Computed values

* Ag<sub>2</sub>HgSiTeS<sub>3</sub> [Cm]: r2SCAN+rVV10 elastic tensor component C<sub>46</sub> -0.9 GPa
* nickel gallium silicide Ni<sub>8</sub>Ga<sub>2</sub>Si [C2/m]: r2SCAN meta-GGA elastic tensor component C<sub>11</sub> 321 GPa, elastic tensor component C<sub>12</sub> 161 GPa, elastic tensor component C<sub>13</sub> 128 GPa, elastic tensor component C<sub>22</sub> 267 GPa, elastic tensor component C<sub>23</sub> 181 GPa, elastic tensor component C<sub>33</sub> 338 GPa
* C<sub>2</sub>H<sub>9</sub>N<sub>4</sub>NaO<sub>3</sub>S [P-1]: r2SCAN+rVV10 elastic tensor component C<sub>45</sub> -0.7 GPa, elastic tensor component C<sub>46</sub> -1.0 GPa, elastic tensor component C<sub>56</sub> -0.1 GPa
* Ti<sub>6</sub>V<sub>2</sub>Mo intermetallic [P-1]: r2SCAN meta-GGA elastic tensor component C<sub>24</sub> 0.6 GPa, elastic tensor component C<sub>25</sub> 3.1 GPa, elastic tensor component C<sub>26</sub> -2.6 GPa, elastic tensor component C<sub>34</sub> 1.1 GPa, elastic tensor component C<sub>35</sub> -1.9 GPa, elastic tensor component C<sub>36</sub> -3.0 GPa
* HfTiCuAu [P4mm]: r2SCAN meta-GGA elastic tensor component C<sub>11</sub> 200 GPa, elastic tensor component C<sub>12</sub> 114 GPa, elastic tensor component C<sub>13</sub> 120 GPa, elastic tensor component C<sub>33</sub> 219 GPa, elastic tensor component C<sub>44</sub> 82.4 GPa, elastic tensor component C<sub>66</sub> 94.8 GPa
* Y<sub>4</sub>Ag<sub>2</sub>In<sub>5</sub> intermetallic [P2/m]: r2SCAN meta-GGA elastic tensor component C<sub>46</sub> 2.1 GPa
* BaBiO(AsO<sub>4</sub>) [C2/m]: r2SCAN meta-GGA (remark: elastically unstable) elastic tensor component C<sub>46</sub> 7.0 GPa
* yttrium magnesium carbide Y<sub>4</sub>Mg<sub>2</sub>C [Cmmm]: r2SCAN meta-GGA elastic tensor component C<sub>44</sub> 50.7 GPa, elastic tensor component C<sub>55</sub> 45.2 GPa, elastic tensor component C<sub>66</sub> 52.5 GPa
* tantalum gallium nitride Ta<sub>3</sub>Ga<sub>2</sub>N [P4<sub>1</sub>32]: r2SCAN meta-GGA elastic tensor component C<sub>11</sub> 360 GPa, elastic tensor component C<sub>12</sub> 162 GPa, elastic tensor component C<sub>44</sub> 123 GPa
* C<sub>16</sub>H<sub>17</sub>NO [P2<sub>1</sub>]: r2SCAN+rVV10 elastic tensor component C<sub>44</sub> 5.5 GPa, elastic tensor component C<sub>55</sub> 8.7 GPa, elastic tensor component C<sub>66</sub> 5.0 GPa, elastic tensor component C<sub>15</sub> -0.2 GPa, elastic tensor component C<sub>25</sub> 0.0 GPa, elastic tensor component C<sub>35</sub> -2.2 GPa
* La<sub>2</sub>Ni<sub>2</sub>In intermetallic [P4/mbm]: r2SCAN meta-GGA elastic tensor component C<sub>11</sub> 90.2 GPa, elastic tensor component C<sub>12</sub> 53.7 GPa, elastic tensor component C<sub>13</sub> 55.7 GPa, elastic tensor component C<sub>33</sub> 91.2 GPa, elastic tensor component C<sub>44</sub> 36.4 GPa, elastic tensor component C<sub>66</sub> 35.1 GPa
* Sc<sub>4</sub>Rh<sub>3</sub>Au intermetallic [Pmmm]: r2SCAN meta-GGA elastic tensor component C<sub>44</sub> 13.4 GPa, elastic tensor component C<sub>55</sub> 51.4 GPa, elastic tensor component C<sub>66</sub> 52.5 GPa
* CrCoP2 [P21/m]: r2SCAN meta-GGA elastic tensor component C<sub>44</sub> 64.8 GPa, elastic tensor component C<sub>55</sub> 116 GPa, elastic tensor component C<sub>66</sub> 119 GPa, elastic tensor component C<sub>15</sub> -4.3 GPa, elastic tensor component C<sub>25</sub> -2.1 GPa, elastic tensor component C<sub>35</sub> -14.7 GPa
* zirconium copper oxide Zr<sub>3</sub>CuO [Cmcm]: r2SCAN meta-GGA elastic tensor component C<sub>44</sub> 54.9 GPa, elastic tensor component C<sub>55</sub> 74.5 GPa, elastic tensor component C<sub>66</sub> 75.1 GPa
* Ni<sub>2</sub>CoTeO<sub>6</sub> [R3]: r2SCAN+U elastic tensor component C<sub>11</sub> 299 GPa, elastic tensor component C<sub>12</sub> 140 GPa, elastic tensor component C<sub>13</sub> 114 GPa, elastic tensor component C<sub>33</sub> 262 GPa, elastic tensor component C<sub>44</sub> 71.1 GPa, elastic tensor component C<sub>14</sub> 7.8 GPa
* Sr<sub>2</sub>ZnBi<sub>2</sub> intermetallic [Ibam]: r2SCAN+rVV10 elastic tensor component C<sub>11</sub> 68.4 GPa, elastic tensor component C<sub>12</sub> 22.9 GPa, elastic tensor component C<sub>13</sub> 21.6 GPa, elastic tensor component C<sub>22</sub> 75.5 GPa, elastic tensor component C<sub>23</sub> 16.1 GPa, elastic tensor component C<sub>33</sub> 68.7 GPa
* C<sub>4</sub>H<sub>6</sub>CdO<sub>6</sub> [P-1]: r2SCAN+rVV10 elastic tensor component C<sub>45</sub> -2.3 GPa, elastic tensor component C<sub>46</sub> -10.1 GPa, elastic tensor component C<sub>56</sub> 3.8 GPa
* Y<sub>2</sub>PdAu intermetallic [P2<sub>1</sub>/m]: r2SCAN meta-GGA elastic tensor component C<sub>11</sub> 127 GPa, elastic tensor component C<sub>12</sub> 83.7 GPa, elastic tensor component C<sub>13</sub> 69.8 GPa, elastic tensor component C<sub>22</sub> 125 GPa, elastic tensor component C<sub>23</sub> 72.1 GPa, elastic tensor component C<sub>33</sub> 111 GPa
* LiCrP2S6 [C2/c]: r2SCAN+rVV10 elastic tensor component C<sub>46</sub> -2.6 GPa
* SrPd<sub>2</sub>In intermetallic [R-3m]: r2SCAN meta-GGA elastic tensor component C<sub>11</sub> 126 GPa, elastic tensor component C<sub>12</sub> 59.7 GPa, elastic tensor component C<sub>13</sub> 24.1 GPa, elastic tensor component C<sub>33</sub> 63.0 GPa, elastic tensor component C<sub>44</sub> 16.6 GPa, elastic tensor component C<sub>14</sub> 0.5 GPa
* Zr<sub>5</sub>Ni<sub>4</sub>Al intermetallic [P4/m]: r2SCAN meta-GGA elastic tensor component C<sub>11</sub> 185 GPa, elastic tensor component C<sub>12</sub> 125 GPa, elastic tensor component C<sub>13</sub> 115 GPa, elastic tensor component C<sub>33</sub> 185 GPa, elastic tensor component C<sub>44</sub> 53.7 GPa, elastic tensor component C<sub>66</sub> 59.2 GPa
* ordered Sr<sub>0.5</sub>Ca<sub>0.5</sub>AuGe [P-3m1]: r2SCAN meta-GGA elastic tensor component C<sub>11</sub> 140 GPa, elastic tensor component C<sub>12</sub> 58.8 GPa, elastic tensor component C<sub>13</sub> 42.5 GPa, elastic tensor component C<sub>33</sub> 58.7 GPa, elastic tensor component C<sub>44</sub> 30.6 GPa, elastic tensor component C<sub>14</sub> 2.3 GPa
* VRu<sub>2</sub>Ir intermetallic [Ama2]: r2SCAN meta-GGA elastic tensor component C<sub>44</sub> 155 GPa, elastic tensor component C<sub>55</sub> 143 GPa, elastic tensor component C<sub>66</sub> 136 GPa
* La2RuZn2 [C2/m]: r2SCAN meta-GGA (remark: elastically unstable) elastic tensor component C<sub>46</sub> -14.6 GPa
* strontium iron ruthenium oxide Sr<sub>4</sub>FeRuO<sub>8</sub> [Cmmm]: r2SCAN+U elastic tensor component C<sub>44</sub> 66.4 GPa, elastic tensor component C<sub>55</sub> 84.2 GPa, elastic tensor component C<sub>66</sub> 67.9 GPa
* Pt5Ge2 [C2/c]: r2SCAN meta-GGA elastic tensor component C<sub>11</sub> 271 GPa, elastic tensor component C<sub>12</sub> 128 GPa, elastic tensor component C<sub>13</sub> 149 GPa, elastic tensor component C<sub>22</sub> 263 GPa, elastic tensor component C<sub>23</sub> 192 GPa, elastic tensor component C<sub>33</sub> 339 GPa
* HoRhSn [P-62m]: r2SCAN meta-GGA elastic tensor component C<sub>11</sub> 189 GPa, elastic tensor component C<sub>12</sub> 85.3 GPa, elastic tensor component C<sub>13</sub> 98.0 GPa, elastic tensor component C<sub>33</sub> 142 GPa, elastic tensor component C<sub>44</sub> 57.1 GPa
* calcium molybdenum oxide CaMoO<sub>3</sub> [P-1]: r2SCAN+U elastic tensor component C<sub>45</sub> 0.3 GPa, elastic tensor component C<sub>46</sub> -3.5 GPa, elastic tensor component C<sub>56</sub> 1.8 GPa
* C10H9ClO2 [P-1]: r2SCAN+rVV10 elastic tensor component C<sub>24</sub> -1.5 GPa, elastic tensor component C<sub>25</sub> 3.1 GPa, elastic tensor component C<sub>26</sub> -2.7 GPa, elastic tensor component C<sub>34</sub> -2.1 GPa, elastic tensor component C<sub>35</sub> -1.6 GPa, elastic tensor component C<sub>36</sub> -2.9 GPa
* copper platinum oxide Cu<sub>2</sub>PtO<sub>4</sub> [C2/m]: r2SCAN meta-GGA elastic tensor component C<sub>46</sub> -19.6 GPa
* Sr<sub>3</sub>Pd<sub>3</sub>Ga intermetallic [C2/m]: r2SCAN meta-GGA elastic tensor component C<sub>46</sub> 2.5 GPa
* ordered Ta<sub>0.5</sub>Nb<sub>2.5</sub>C<sub>2</sub> [C2/m]: r2SCAN meta-GGA elastic tensor component C<sub>46</sub> -27.8 GPa